Simulation summary

We ran HSE06 on a Nb substitutional on Ti (Nb_Ti) in TiZr3O8 (No. 215) (1 in 4) and found that its calculated widest band gap in the vicinity of the Fermi level is 3.796 eV, its calculated energy of the lowest unoccupied state relative to the highest occupied state is 1.042 eV, its total spin magnetic moment of the cell is 1 μ_B and its maximum local spin moment is 0.775 μ_B.
We ran HSE06 on Hg4CdS4Se (No. 44) and found that its calculated band gap is 0.5 eV.
We ran r2SCAN on the (11-20) surface plane of LuNaSe2 (No. 166) (10.0 Å film) and found that its E_vac − E_CBM is 2.9 eV.
When a Pt substitutional on Pd (Pt_Pd) in PdLaP (No. 194) (1 in 8) is calculated with rev-vdW-DF2 (remark: doubtful), the average DOS within approximately ±0.4 eV of the Fermi level is 0.387 states/eV per atom.
When the (110) surface plane of Sn2Ir2Ca (No. 129) (8.7 Å film) is calculated with r2SCAN+rVV10, the calculated band gap is 0.0 eV.
We ran TASK on the (001) surface plane of AlInSe2 (No. 15) (17.2 Å film) and found that its calculated direct gap Eg,dir is 2.054 eV.
We ran r2SCAN on Co substituting for Si in diamond cubic Si (Fd-3m) (1 in 32) and found that its total spin magnetic moment of the cell is 1 μ_B and its maximum local spin moment is 0.942 μ_B.
When the (100) surface of VCr2Mn (I4/mmm) (6.0 Å film) is calculated with PBEsol (remark: doubtful), the electron work function is 4.9 eV.